Computed values

reaction ring-C6* → chain-C6* on Al-terminated θ-CuAl2(001), chain-C6: a chain of bare carbon atoms, ring-C6: a ring of bare carbon atoms; r²SCAN+rVV10//rev-vdW-DF2 (remark: the same calculation in rev-vdW-DF2 missed its lab check; the surface itself rearranges); activation barrier from the adsorbed reactant 1.27 eV
amorphous oxide with a metal composition of In:Ga:Zn = 4:2:3, O atom (neighbours Zn at 1.89 Å (which has 4 O), Zn at 2.02 Å (4 O), In at 2.04 Å (5 O), Zn at 2.14 Å (4 O)), defect-free, quenched sample 4, 1 eV broadening, energy scale calibrated to ZnO's measured peak; r²SCAN with half a core hole (remark: such values missed their lab check; a learned potential made the glass); onset of the O K-edge absorption (where the cross-section reaches 0.25 Mb) 531.51 eV; centroid of the O K-edge absorption (over 528 to 548 eV) 538.94 eV; peak energy of the O K-edge absorption (1st of 3 peaks) 535.4 eV; peak energy of the O K-edge absorption (2nd of 3 peaks) 538.9 eV; peak energy of the O K-edge absorption (3rd of 3 peaks) 543.5 eV
amorphous oxide with a metal composition of In:Ga:Zn = 2:1:3, In atom (with a share of the trapped electrons; neighbours O at 2.08, 2.21, 2.26, 2.28 and 2.37 Å; nearest metal Ga at 2.80 Å; 1.86 Å from the defect) at an O vacancy (charge 0; the missing O was bonded to 1 In, 1 Ga and 2 Zn; nearest metals Ga at 1.7 Å, In at 1.9 Å, Zn at 2.0 Å, Zn at 2.6 Å and Ga at 2.8 Å); HSE06 ΔSCF on r²SCAN geometries (remark: not checked against measurements; a learned potential made the glass; it may ionize in a larger cell); core-level In 3d binding-energy shift (relative to its element's mean in the defect-free film) -0.78 eV
amorphous Al2O3 with 7.2 OH per nm², surface Al atom (bonded to 5 O, and to S of the adsorbate; 2.0 Å below the adsorbate-free surface's top heavy atom) beside intact adsorbed MeSH, coverage 0.90 per nm²; r²SCAN+rVV10 (remark: one small patch, and a learned potential made the glass; the surface is metastable, as it has a lower form); shortest bond length Al-O 1.82 Å; longest bond length Al-O 2.04 Å; bond length Al-S (to the adsorbate) 2.56 Å
4H-SiC(0001), with one H on each top Si atom, after adsorbing 24.4 O per nm², 0.98 nm² cell; r²SCAN+rVV10 (remark: a rebuilt layer, which a real surface needn't reach; on the hexagonally stacked one of this polytype's two terraces); number of broken back bonds in the cell 40
gas-phase reaction Cu(iPr-amd) → Cu(CH3) + CH3CH(CH3)NC(CH3)NCHCH3, iPr-amd: N,N'-diisopropylacetamidinate; CCSD(T)//PBE0-D3(BJ) (remark: not checked against measurements); reaction enthalpy at 298 K 150.0 kJ/mol
zinc-blende GaAs (F-43m), Pb on Ga's site, charge +1; PBEsol (partly with r²SCAN force constants) + T-matrix (remark: not checked against measurements; the defect's scattering is probably a little low; a weak resonance can come from the cell's size; from a small supercell, whose images affect the defect strongly); resonant phonon-scattering frequency 1.4 THz
zinc-blende ZnS, defect pair of a substitutional sodium impurity at the zinc site and the hydrogen interstitial (Na_Zn–H_i), charge 0, C3v symmetry, local vibrational mode: the 5th highest of 8, 2-fold degenerate, in a phonon gap; r²SCAN; share of the mode's kinetic energy (on a Zn 2.81 Å from the defect's Na, the 3rd highest in share of 3 such) 0.04
Al(CH3CH(CH2)CH3)2(EtCp) adsorbed on Al-terminated RuAl(100); detailed balance with unit sticking on optB88-vdW//rev-vdW-DF2 (remark: the same calculation in rev-vdW-DF2 missed its lab check on binding energies); log10 of the desorption rate constant in s⁻¹ (200 °C) -2.7; log10 of the desorption rate constant in s⁻¹ (300 °C) 1.3; log10 of the desorption rate constant in s⁻¹ (400 °C) 4.0
elementary step SiH2F2* + * → SiH2F* + F* on W(110); RPBE//rev-vdW-DF2 (remark: not checked against measurements); reaction energy (each species adsorbed separately) 0.24 eV
Sr-doped polar orthorhombic ZrO2 (Pca2₁) with Sr on 6.25% of cation sites, compensating vacancies on 3.12% of O sites, and the dopants filling adjacent cation planes normal to b in turn, stress-free, Zr30Sr2O62 cell; PBEsol; mean static permittivity (at fixed strain) 26.5; static permittivity along the long axis a (at fixed strain) 23.9; static permittivity along b (at fixed strain) 27.2; static permittivity along the polar axis c (at fixed strain) 28.5
single Na atom on freestanding monolayer h-BN with a tetravacancy (one N and its three nearest neighbours missing), where it lands; r²SCAN+rVV10 (remark: this method missed its lab check); distance from the sheet's mid-plane 0.60 Å
amorphous oxide with a metal composition of In:Ga:Zn = 3:1:1, interstitial H (charge 0; as H on metal; nearest metals Zn at 1.7 Å, Zn at 2.0 Å, In at 2.9 Å, In at 3.0 Å and In at 3.2 Å); HSE06 on r²SCAN geometries (remark: not checked against measurements; a learned potential made the glass; the structure isn't a minimum in HSE06; this form is never the stable one in HSE06); standard deviation of the whole ESR pattern from In, Ga and H hyperfine splittings 20.1 mT; standard deviation of the whole ESR pattern from In, Ga and H hyperfine splittings (without the nucleus that adds most) 9.2 mT; participation ratio of the spin (as a share of a cell of about 170 atoms) 0.032
gaseous TeCl(NMe2), name: chloro(dimethylamido)tellurium; r²SCAN-D4//ωB97X-D3(BJ) (remark: not checked against measurements); vertical ionization energy 8.07 eV; adiabatic ionization energy 7.63 eV; vertical electron affinity 0.30 eV; adiabatic electron affinity 1.64 eV; anion vertical detachment energy 2.70 eV
zinc-blende SiC (3C, F-43m) with 3.12% As substitution on the C sublattice (1.5×10²¹ dopants/cm³), periodic array of neutral dopants, at the undoped r2SCAN lattice, no spin-orbit coupling; r²SCAN (remark: not checked against measurements); shift of the valence band edge on doping (aligned at the host's cores) 0.052 eV; spectral weight kept by the valence band edge 91 %; share of the valence band edge on As 7.3 %; shift of the conduction band edge on doping (aligned at the host's cores) -0.106 eV; spectral weight kept by the conduction band edge 99 %; share of the conduction band edge on As 2.4 %
gas-phase EI fragmentation Bi(SH) + e⁻ → [SH]⁺ + Bi + 2e⁻; r²SCAN-D4//ωB97X-D3(BJ) (remark: not checked against measurements); thermochemical threshold energy at 0 K 12.68 eV
one K atom on a free-standing 1H-WS2 sheet with a WS3 vacancy complex cut from the top side, three S neighbours of the missing W being absent; r²SCAN+rVV10 (remark: not checked against measurements); barrier to pass through the sheet from where it lands (from above) 3.45 eV; barrier to pass through the sheet from where it lands (from below) 3.45 eV
elementary step cyclo[CCH2CH2CH(O)CHCH2CH2CH]* + O* -> cyclo[CCH(O)CH2CH2CCHCH2CH2]* + OH* on the Rh(211) surface; harmonic transition-state theory on RPBE//rev-vdW-DF2; log10 of the forward rate constant in s⁻¹ (200 °C, per site at unit coverages) -6.3; log10 of the forward rate constant in s⁻¹ (300 °C, per site at unit coverages) -2.9; log10 of the forward rate constant in s⁻¹ (400 °C, per site at unit coverages) -0.5; log10 of the backward rate constant in s⁻¹ (300 °C, per site at unit coverages) -1.3
K single atom on pristine 1H-phase MoSe2 monolayer, free-standing, where it lands; r²SCAN+rVV10 (remark: this method missed its lab check); distance from the sheet's mid-plane 4.20 Å
the gas-phase reaction Te(tBu)2 + NH3 → Te(tBu)(NH2) + isobutane; transition-state theory on r²SCAN-D4//PBE0-D3(BJ) (remark: not checked against measurements; the barrier from the reactants' complex may be much higher); log10 of the rate per molecule in s⁻¹ under 100 Pa of the co-reactant (200 °C) -21.0; log10 of the rate per molecule in s⁻¹ under 100 Pa of the co-reactant (300 °C) -16.9; log10 of the rate per molecule in s⁻¹ under 100 Pa of the co-reactant (400 °C) -14.0
interstitial H in amorphous In-Ga-Zn-O with an In:Ga:Zn atomic ratio of 3:2:1, 174-atom sample no. 8, Fermi level at the conduction band minimum, against ½H2; HSE06 (relaxed in HSE06) (remark: a learned potential made the glass; not checked against measurements; includes a lasting rearrangement of the glass); formation energy at the most stable site (charge -1, as a hydroxyl beside two trapped electrons) 0.08 eV
pristine CoSi2(111) terminated by a complete Si–Co–Si triple layer, surface Co atom (bonded to 7 Si, and to I of the adsorbate; 0.5 Å below the adsorbate-free surface's top heavy atom; one of 2 alike) beside reacted SiH2I2 (split into SiH2 (on Co and Si) and 2 × I (on Co and Si)), coverage 0.91 per nm²; r²SCAN ΔSCF on r²SCAN+rVV10 geometries (remark: its lab check passed, but had no case like this; other products may be lower); core-level Co 2p3/2 binding-energy shift (relative to the substrate's own line) -0.18 eV; initial-state part of the Co 2p3/2 shift (relative to the substrate's own line) -0.06 eV; final-state (screening) part of the Co 2p3/2 shift (relative to the substrate's own line) -0.12 eV
amorphous GaZnO_x (Ga/Zn = 2/1), O atom (bonded to 2 Ga and 2 Zn; 3.61 Å from the defect) at an O vacancy holding one H (charge -1; as H on metal; the missing O was bonded to 3 Ga; nearest metals Ga at 1.9 Å, Ga at 1.9 Å, Ga at 2.3 Å, Zn at 3.2 Å and Ga at 3.3 Å); r²SCAN (remark: such values missed their lab check; a learned potential made the glass; metals trap two of the electrons, and in HSE06 such forms are almost never as stable as charge +1; the sign means little, as η is near 1); quadrupole coupling C_Q of ¹⁷O -3.00 MHz; field-gradient asymmetry η 0.96
amorphous oxide with a metal composition of In:Ga:Zn = 1:1:2, Zn atom (bonded to 4 O; 2.97 Å from the defect) at an O vacancy (charge 0; the missing O was bonded to 2 In and 2 Zn; nearest metals Zn at 1.7 Å, In at 1.7 Å, In at 2.3 Å, Zn at 3.0 Å and Ga at 3.5 Å); LAK on r²SCAN geometries (remark: such values missed their lab check; a learned potential made the glass; the structure isn't a minimum in HSE06); quadrupole coupling C_Q of ⁶⁷Zn 37.3 MHz